At the DFT (PBEsol) level, a sheet of PdTaNbS6 (+3% biaxial strain in its plane) shows a work function of 5.68 eV.

At the DFT (PBE) level, SnCaSe2 [#166] (+1.5% (11-20) biaxial strain) shows a cell length c of 21.42 angstrom, a crystal density of 4.664 g/cc, a ⟨d_NN⟩ of 3.015 angstrom, a shortest center-to-vertex distance in the Ca coordination polyhedron of 2.998 angstrom, a longest Ca bond length in the first coordination shell of 3.041 angstrom and an out-of-plane strain ε_⊥ for the (11-20) orientation of -1.086 %.

At the PET-MAD-S 1.6 (machine-learned potential) level, Cd2Be2SeTe3 [#160] shows a K_0 of 47 GPa.

At the HSE06 hybrid DFT level, α-TiNBr [Pmmn] (-4.5% uniaxial strain along [001], other dimensions held) shows a calculated minimum direct band gap of 1.567 eV.

According to r2SCAN meta-GGA, Al4Sb3N [#215] has a crystal density of 4.384 g/cc, a ⟨d_NN⟩ of 2.251 angstrom, an a-axis length of 5.693 angstrom and an avg. 1NN shell distance (Al site) of 2.010 angstrom.

At the revPBE+D3(BJ) level, Mg2GeSiN4 [Pc] (+2.25% uniaxial strain along [100], other dimensions held) shows a calculated VBM–CBM gap of 3.58 eV.

According to AM05, Sn2SiGeO8 [#47] (+0.5% (001) biaxial strain) has a m_e* of 0.17 m_e.

At the PBE+U level, CoRb2Se2O6 [#12] shows an average volume per atom of 16.6 A^3/atom.

At the rev-vdW-DF2 level, PtZrSSe3 [#156] shows a heat of formation of -0.96 eV/atom.

According to PBEsol+U, WTiBi2O8 [#5] has a calculated minimum direct band gap of 2.101 eV.

At the HSE06@PBE level, SnZn2SiN4 [#7] shows a calculated minimum direct band gap of 2.469 eV.

At the DFT (PBE) level, GeBiGaS4 [#119] shows an a-axis length of 5.470 angstrom, a cell length c of 10.50 angstrom, a crystal density of 5.070 g/cc and a ⟨d_NN⟩ of 2.580 angstrom.

At the HSE06@PBE level, La2MgO4 [#139] (+1.6% (001) biaxial strain) shows a calculated VBM–CBM gap of 4.30 eV.

At the PBE+U level, Co6OF11 [Amm2] shows an average volume per atom of 11.8 A^3/atom.

According to DFT (PBEsol), CdHgSe2 [#186] has a K_0 of 52 GPa.

According to PBE+D3(BJ), Hf2ZrS4Se2 [#156] (under biaxial strain of +1% in the (0001) plane, other dimensions fixed) has a m_e* of 0.57 m_e.